| Compound | Symmetry | System | Theory | Remark | Result |
|---|---|---|---|---|---|
| Ca2Pd2Bi | C2/c | (010) surface, 11.3 Å film | HSE06 hybrid DFT | - | calculated electronic band gap 0.00 eV |
| ordered Si2Se0.5S0.5 | P-1 | - | BEEF-vdW | - | mean atomic volume 23.6 Å3/atom |
| Hf3ZrC2N2 | R3m | (11-20) face, 6.5 Å film | HISS | - | E_vac − EF 3.15 eV |
| TiWMoAl | F-43m | (110) face, 8.8 Å film | rev-vdW-DF2 | - | E_vac − EF 4.76 eV |
| Pd2AgSn | Fm-3m | (110) surface, 6.8 Å film | HSE06 hybrid DFT | doubtful: it includes the strain energy of another functional's geometry | surface energy σ 1.01 J m-2 |
| Sr3Ga2Al2 | C2/m | Tl substituting for Al, 1 in 8 | r2SCAN meta-GGA | - | unit-cell edge length a 12.11 Å; cell parameter along the b axis 4.469 Å; length of lattice vector c 8.644 Å; average of the 3 shortest interatomic distances from the doping site 2.728 Å; atomic volume change ΔΩ/Ω0 0.915 % |
| ZrRuIrAl | F-43m | (110) face, 8.8 Å film | r2SCAN meta-GGA | - | E_vac − EF 4.29 eV |
| Ti3Pd3Ge2Si | P-62m | (10-10) surface, 22.6 Å film | r2SCAN meta-GGA | - | surface energy σ 2.10 J m-2 |
| ZrRuFeSn | P-43m | - | AM05 | doubtful: it includes the strain energy of another functional's geometry | ΔEf -0.44 eV per atom |
| Sc3SiTe2 | C2/m | (010) face, 18.0 Å film | GGA-PBEsol | - | E_vac − EF 3.81 eV |
| CoNi2AgAl4 | P4/mmm | neutral vacancy on the Ag sublattice (V_Ag), 32-atom cell | GGA-PBEsol | - | mean density of states in a window of roughly ±0.4 eV centred on EF 0.491 states/eV per atom; spin polarization near the Fermi level -5.25 %; maximum site-projected spin moment 0.385 μB |
| WTiO4 | - | film, in (110) orientation,, about 7 Å thick ({100} on the underlying tetragonal axes), with Se for the outermost O | optPBE-vdW | - | ionization energy 5.40 eV |